compound	symmetry	system	method	remark	electron affinity χ [eV]	experiment
AlGa2AsSb2(100) surface	Imm2	8.5 Å thick layer	PBEsol	-	4.19	-
HfSiC2(11-20) surface	R3m	9.9 Å thick layer	vdW-DF-cx	-	3.14	-
cadmium selenide	-	(110)-oriented slab, approx. thickness 13 Å, Te instead of the outermost Se	LDA	-	4.76	-
GST124	R3m	two-dimensional structure, 1 ML	rev-vdW-DF2	doubtful	4.38	-
PbSi2C3	Imm2	(100) surface, 6.5 Å film	PBE	-	4.75	-
AlGaN2	P-4m2	(100) surface, 4.7 Å film	PBEsol	-	4.02	-
antimony tribromide	C2/m	two-dimensional structure, 2L	PBEsol+D3(BJ)	-	4.34	-
Pb3SSeTe(11-20) surface	P3m1	8.9 Å thick layer	HSE06	-	3.43	-
GaBa3N3	-	(0001)-oriented slab, thickness t ≈ 8 Å (ordered-cell indices), Sc substitution at the outermost Ga sites	PW91	-	1.99	-
InGa2Al2As5	R3m	(11-20) surface, 6.1 Å film	PBEsol	-	4.91	-
rutile TiO2	P42/mnm	(100) surface, 4.6 Å film	HSEsol	-	4.27	TiO2 (rutile, P42/mnm): electron affinity = 4 eV (single crystal, vacuum-reduced n-type, derived using Au work function 4.9 eV, Au Schottky barrier height)
Al4P3As(11-20) surface	R3m	9.8 Å thick layer	r2SCAN	-	4.60	-